Simulation summary

Calculations on the hydrolysis of the Ge-H bond of GeH(SiH3)2-H (a cluster model of SiGe) by water assisted by H3PO4 in aqueous solution (3 further explicit waters, etchant at 1 mol/L, direct path with no adduct) with r2SCAN-D4/SMD//B3LYP-D4 (remark: this method missed its lab check) yield a Gibbs free energy of association of the separated reactants into the reactant complex at 25 °C of 32.7 kJ mol⁻¹, a ΔG_TS relative to the free reactants at 25 °C (Ge–O formed, Ge–H broken, H transferred) of 139.3 kJ mol⁻¹ and a relative free energy of the product complex (PC) at 25 °C, with the sum of the isolated reactants set to zero of 31.6 kJ mol⁻¹.
Calculations on Cu(P(CH3)3)Cp adsorbed on Al/Cu-terminated θ-CuAl2(101) with RPBE//rev-vdW-DF2 (remark: the same calculation in rev-vdW-DF2 missed its lab check; a bond is so stretched that an adsorbate may be little more than its pieces; some starts fell apart, so it may be short-lived) yield a formation energy (against Cu(P(CH3)3)Cp(g)) of -0.32 eV and a formation energy relative to Cu(s), CH4(g), PH3(g) and H2(g) of 8.27 eV.
Calculations on the etch step HCl(g) → Cl (on 2 La) + H (on 1 OH) (HCl splitting its H-Cl bond, starting over La and O) on hydroxylated hexagonal La2O3(0001), with 10.0 OH per nm² (1.20 nm² cell) with HSE06-D3(BJ)//r2SCAN+rVV10 (remark: not checked against measurements; other bonds change too; the surface has many forms, and lower ones may exist; the surface is metastable, as it has a lower form) yield a reaction energy of the same dissociation, from separated reactants to the lowest product found (bonding may differ from the equation) of -2.32 eV.
Calculations on an ordered monolayer of the alcohol C10H5F17O (R-OH → RO* + ½ H2, R = 1H,1H,2H,2H-perfluorodecyl) on pristine (0001) facet of Ru (2.27 molecules per nm², 1 per cell) with rev-vdW-DF2 (remark: not checked against measurements) yield a reaction energy per molecule relative to the uncoated surface and gas-phase molecules (negative = favorable) of -1.32 eV, a ΔE_rxn per unit area (vs uncoated surface + gas, negative if exothermic) of -3.0 eV/nm² and a Φ_bare of 5.34 eV.
With r2SCAN+rVV10, we obtain for the reaction Si-O + CH3OH → Si-OCH3 + H-O of one molecule with one Si-O bond in low-k organosilicate glass (SiCOH) with a 1:1 CH3:Si ratio (Si22C22O33H66 supercell) (at one 1.63 Å bond picked for a low transition state, with the attacked Si bonded to 3 O and 1 C, and the leaving O to 2 Si at an angle of 132° to the bond, with the molecule beside it, before it reacts) (remark: the glass is a bond-switching model) a net atomic charge on the attacked Si (Bader) of 3.15 e, a Bader charge q(O) of the leaving atom of -1.63 e, a QTAIM charge of the molecule's O atom of -1.20 e and a net atomic charge of the transferred H from Bader analysis of 0.64 e.
With PBEsol on r2SCAN geometries, we obtain for vacancy-assisted platinum migration in cubic hafnium carbide (HfC) (Fm-3m) (on Hf's site, paired with a vacancy of Hf) (remark: the same calculation in r2SCAN missed its lab check; an upper bound) a Q at fixed vacancy concentration of 3.51 eV.
With r2SCAN+rVV10//rev-vdW-DF2, we obtain for the elementary step *SiH3Cl → *SiH3 + *Cl on Si-terminated C54-TiSi2(111) in the presence of 1.7 preadsorbed C6H6 per nm² (1.82 nm² cell) (remark: the same calculation in rev-vdW-DF2 missed its lab check on clean surfaces' barriers; only an estimate, as no saddle converged; the clean surface's value is doubtful; the clean surface's cell may differ in width) a transition-state destabilisation relative to the clean surface, both energies referenced to the gas (positive = less stable) of -0.27 eV.
Calculations on the CHOH* → COH* + H* step on ZrSi2(021) with Si termination and axes c < a < b with rev-vdW-DF2 (remark: this method missed its lab check) yield an intrinsic activation energy of the surface step, from the adsorbed reactant of 0.94 eV.
With r2SCAN, we obtain for cubic zirconium nitride (ZrN) (Fm-3m) (under a constant hydrostatic pressure of 8 GPa, in tension along [100], other stresses relaxed, stress and strain counted from the hydrostatic state) an effective elastic modulus of the slowest sound wave at tensile strain ε = 7.5% of 96.3 GPa.
Calculations on the etch step (*Si)(*SiH)2SiF + HF(g) + NH3(g) → (*SiH)2SiF2 + *SiH + NH3(g) (HF breaking the Si-Si back bond, with NH3 as the proton's relay) on hydrogen-terminated silicon (110) with one Si-H bond per top-layer atom (1.25 nm² cell) with r2SCAN+rVV10 (remark: the saddle may be that of another motion) yield a ZPE(TS) − ZPE(adsorbed reactant) of 0.09 eV and a transition-state ZPVE relative to that of the separated reactants of 0.24 eV.
Calculations on the dissociation of adsorbed SiF3N(CH3)2 to adsorbed N(CH3)2 and SiF3 on Si-terminated HfSi(210) (lattice constants b < c < a) with rev-vdW-DF2 (remark: not checked against measurements) yield a surface reaction energy ΔE, each adsorbate in its own cell of -0.29 eV.
With r2SCAN+rVV10, we obtain for the removal of one surface atom as GeCl4(g) on Ge(111), with one Cl on each top Ge atom, after adsorbing 3.2 Cl per nm² (1.25 nm² cell) (remark: not checked against measurements; a rebuilt layer, which a real surface needn't reach; an upper bound) a removal energy of the most easily removed site found, with surface species providing any ligands of 1.20 eV.
Calculations on a Ti atom (bonded to 1 H at 1.82 Å and 3 N at 2.05 to 2.11 Å; bonded to the added H; in the electrode's outer plane that the polarization points towards) at interstitial H (1.8 Å into the orthorhombic Hf0.5Zr0.5O2 from the electrode's outer plane that the polarization points towards) in a stack of orthorhombic Hf0.5Zr0.5O2 between TiN(111) electrodes with LAK ΔSCF on r2SCAN geometries (remark: atoms' shifts narrowly missed their lab check; one small model of the interface; the stack's own moments are left out) yield a Ti 2p3/2 XPS peak position in binding energy (E_F = 0, calibrated to one measured peak) of 454.54 eV and a Ti 2p core-electron binding energy (CEBE) minus its mean inside the electrode without the defect of -0.44 eV.
With HSE06, we obtain for an O vacancy with 2 N in place of 2 O beside it near the interface of orthorhombic Hf0.5Zr0.5O2(100) on amorphous SiO2 (0.7 Å into the orthorhombic Hf0.5Zr0.5O2 from interface 1) (remark: one site in one model; involves a charge at which two N have bonded as N2 or its anion; its depth differs with its charge) a net spin magnetic moment in charge state +6 of 0.00 μB.
With r2SCAN+rVV10, we obtain for the band of the Ga-O stretch of O bonded to Ga, In and Sn (mixed with the Sn-O stretch of O bonded to Ga, In and Sn; one mode per cell) at the reacting site before the step O-SnMe3* + H2O → O-SnMe2(OH)* + CH4 (earlier: SnMe4 binds at O-H and loses Me as CH4) on amorphous InGaZnO4 with 6.9 OH per nm² (1.2 nm² cell) (remark: not checked against measurements; one small patch, and a learned potential made the glass) an absolute IR intensity A per cell (E-field perpendicular to the surface) of 88 km/mol.
Calculations on the aqueous cleavage of the Si-Br bond of Si(SiH3)3-Br (a cluster model of silicon after a halogen's etch) by HO2⁻ (keeping its O-O bond) (3 further explicit waters, etchant at 1 mol/L, associative path) with ωB97M-V/C-PCM//B3LYP-D4 (remark: this method missed its lab check; rough, as its top isn't a saddle) yield a ΔG‡ at 25 °C (maximum rise in G from the reactants or any prior minimum) of 23.8 kJ mol⁻¹ and a log10 of the pseudo-first-order Eyring rate constant per bond in s⁻¹ at 25 °C and 1 mol/L etchant of 8.6.
Calculations on the band of the antisymmetric Si-C stretch of CH3 bonded to Si (mixed with the Al-O stretch of OH bonded to two Al; rock of CH3 bonded to Si; 2 modes per cell) at the reacting site before the step O-SiMe3* + AlMe3 → O-AlMe2* + SiMe4 (earlier: SiMe3(NMe2) binds at O-H and loses NMe2 as HNMe2) on hydroxylated α-Al2O3(0001), with 15.3 bridging OH per nm² (1.4 nm² cell) with PBEsol (remark: not checked against measurements; rough, from few k-points) yield an in-plane IR intensity per cell (x + y) of 53 km/mol.
Calculations on Sr/Hf co-substituted wurtzite AlN with cation-site fractions of 12.5% Sr and 12.5% Hf (stress-free, one quasi-random Al36Sr6Hf6N48 cell, lowest unconstrained path found for polarization reversal in 48 formula units) with r2SCAN+rVV10 (remark: not checked against measurements) yield a polarization switching barrier of 45.3 meV per formula unit.
With RPBE//rev-vdW-DF2, we obtain for the dissociation of adsorbed SiH3CH3 into adsorbed CH3 and SiH3 on the Ni/Si-terminated NiSi(111) surface bearing 1.7 CH2CHCH2 per nm² (1.16 nm² cell) (remark: not checked against measurements) a surface reaction energy ΔE, each adsorbate in its own cell of -1.07 eV.
Calculations on iron replacing aluminum (FeAl) in hexagonal Ti2AlN (P63/mmc) with PBEsol on r2SCAN geometries (remark: not checked against measurements) yield a heat of solution of iron (references: bulk Fe and bulk Al) of 1.41 eV.
Calculations on the In–O bond-breaking reaction of In(OH)2(H2O)-OIn(OH)2(H2O) (In2O3 cluster model) in water with NH2OH as the O-nucleophile (3 further explicit waters, etchant at 1 mol/L, a path on which the metal first binds the new group) with ωB97M-V/SMD//B3LYP-D4 (remark: this method missed its lab check; in ωB97M-V/SMD it lies below a neighboring minimum, so is no barrier from that side; includes the metal's uptake of water; the metal may hold too few waters; forms with a further bridge, which can be much lower, were left out) yield a Gibbs energy ΔG of the In–O bond-breaking transition state TS3 at 25 °C referenced to infinitely separated reactants of -27.4 kJ mol⁻¹.
Calculations on InMe3 adsorbed on AlN(0001), with three F for every four top Al atoms (coverage 1.00 per nm², reacted: split into InC2H6 (on Al and F) and CH3 (on Al), 1 In-C bond opened) with HSE06-D3//r2SCAN+rVV10 (remark: not checked against measurements; the slab has an unscreened polarization field; other products may be lower) yield a reactive adsorption energy E_ads vs. gas-phase adsorbate (more negative = stronger binding) of -3.54 eV.
Calculations on a free-standing (0001) film of 7 cation layers cut from wurtzite (P63mc) GaN (2×2 cell, with 3 × (OH⁻ added on the positive face and H⁺ added on the negative face), doped with 1 Al for Ga per 35 Å² cell, dopants in the outermost cation layer at the polarization's positive face) with r2SCAN+rVV10 (remark: not checked against measurements) yield an average bond-vector distortion on doping, cation layer 1 counted from the P⁺ face of 0.07 Å, an average bond-vector distortion on doping, cation layer 2 counted from the P⁺ face of 0.02 Å, an average bond-vector distortion on doping, cation layer 3 counted from the P⁺ face of 0.00 Å, an average bond-vector distortion on doping, cation layer 4 counted from the P⁺ face of 0.00 Å, an average bond-vector distortion on doping, cation layer 5 counted from the P⁺ face of 0.00 Å and an average bond-vector distortion on doping, cation layer 6 counted from the P⁺ face of 0.00 Å.
With RPBE, we obtain for an O vacancy near the interface of HfO2/SiO2 on Si0.75Ge0.25(001) strained to Si (2.6 Å into the amorphous SiO2 from interface 1, the upper (001) face of Si0.75Ge0.25 against SiO2, total charge 0, reaction: among the atoms of Si-Si + H2O, a step that breaks Si-H and O-H and forms Si-H and O-H) (remark: one path at one site in one model; not checked against measurements) an initial-state energy on the reaction path, measured from the bare neutral site and isolated H2O of -1.95 eV and a relative energy of the final state (zero: separated neutral site and H2O gas molecule) of -1.97 eV.
With r2SCAN, we obtain for diffusion of the pair of substitutional Ti and a vacancy on Al sites along the coincidence interface of Al3Sc(111) with Ta-terminated WC-type TaN(0001) (matched at 1:4 surface cells, rotated by 0°, TaN strained by -1.6% and -1.6%) (remark: this method missed its lab check; an idealized interface; not relaxed in its magnetic state) an E_m along [10-1] of 1.56 eV, an E_m along [-12-1] of 1.56 eV, a lowest-direction migration energy relative to bulk of 0.40 eV and a migration barrier in the easiest direction minus the bulk's, plus the segregation energy of 0.67 eV.
With rev-vdW-DF2, we obtain for a single C adatom on clean InP(110) (remark: not checked against measurements; the adatom is only metastable, as it can enter the surface; the adatom is metastable, as it's lower once it enters or rearranges the surface) an adatom adsorption energy, E_ads = E(slab+atom) − E(slab) − E(atom) of -4.330 eV.
With optB88-vdW on rev-vdW-DF2 geometries, we obtain for an ordered monolayer of the carboxylic acid C3H6O2 (R-COOH → RCOO* + ½ H2, R = ethyl) on pristine (111) facet of Au (3.92 molecules per nm², 2 per cell) (remark: not checked against measurements; without the herringbone reconstruction) a reaction energy per molecule relative to the uncoated surface and gas-phase molecules (negative = favorable) of 0.01 eV.
With PBEsol + Landauer transport, we obtain for the Mo-decorated Σ7(321)/[-111] STGB in fcc-Ir (substituting for Ir, 1.21 solute atoms per nm²) (remark: the same calculation in r2SCAN missed its lab check on pure metals' clean boundaries; the solute hardly binds there; the solute's site lies off the boundary plane; may not be converged) a solute contribution to the specific grain boundary resistance of 0.065 fΩ m², a resistance–area product (RA) of 0.788 fΩ m², an average probability of electron reflection of 61.4 % and a conductance per area from the Landauer formula of 0.7793 ×10¹⁵ S/m².
With rev-vdW-DF2 with HSE06 band edges, we obtain for interstitial Ag in stibnite Sb2S3 (Pnma) (with the pure elements as reservoirs) (remark: a lower state may be missing; not checked against measurements) a formation energy for E_F in the middle of the band gap of 0.66 eV and a q minimizing the formation energy E_f(q) at E_F = E_g/2 above the VBM of 1 e.
With HSE06 ΔSCF on r2SCAN+rVV10 geometries, we obtain for a C atom (in a molecule with no bond to the surface; bonded to 3 H and O; one of 3 alike) of intact adsorbed SiPh(OMe)3 on SiO2(101) (α-cristobalite, OSiMe3: 2.4 nm⁻², OH: 2.4 nm⁻²) (coverage 0.61 per nm²) (remark: its lab check passed, but had no case like this; one of several forms of this termination) a C 1s core ionization energy (relative to the vacuum level of the surface with no adsorbate, calibrated using one experimental peak) of 291.41 eV.
With r2SCAN, we obtain for an O atom (bonded to 2 In, 1 Ga and 1 Zn at 1.90 to 2.39 Å) in amorphous In-Ga-Zn oxide (In:Ga:Zn = 2:1:2) (defect-free, quenched sample 5) (remark: such values missed their lab check; a learned potential made the glass) a nuclear quadrupole coupling constant C_Q of ¹⁷O of -2.98 MHz and an asymmetry parameter of the nuclear quadrupole interaction of 0.82.
With HSE06, we obtain for a Ga vacancy near the interface of SiO2 on GaN(1-100) (6.2 Å into the GaN from interface 2, at a site bonded to 4 N) (remark: one site in one model) a net spin magnetic moment in charge state -2 of 1 μB, a d(N–N), shortest across the vacancy in the -2 charge state of 3.42 Å and a peak single-atom spin from Hirshfeld population analysis, on N, in the -2 charge state of 0.74 μB.